Simulation summary

| Crystal | Symmetry | System | Functional | Surface formation energy [J m⁻²] |
|---|---|---|---|---|
| AlZn | No. 166 | (11-20) facet, 7.2 Å film | SevenNet-l3i5 (machine-learned potential) | 0.81 |